DFT results

Compound & System & Method & Remark & Activation energy from the local Arrhenius slope for gaseous product desorption at 250 °C [eV] & log10 of the attempt frequency for desorption of the volatile product in s⁻¹ at 250 °C & log10 k in s⁻¹ for the product desorption step at 250 °C \\
\hline
a-SiO₂ slab with 4.1 surface OH per nm² & reaction C2H3O2* + NH3 → AcOH + NH2* at a full inhibitor layer of acetic acid (bound by AcOH + OH* → C2H3O2* + H2O; 3.4 per nm²), supercell area 1.45 nm², p_gas = 10 Pa & transition-state theory on r2SCAN+rVV10 & this method missed its lab check on layers' densities and losses; one patch of a glass that a learned potential made; the slab has a lower form & 0.50 & 16.8 & 12.0 \\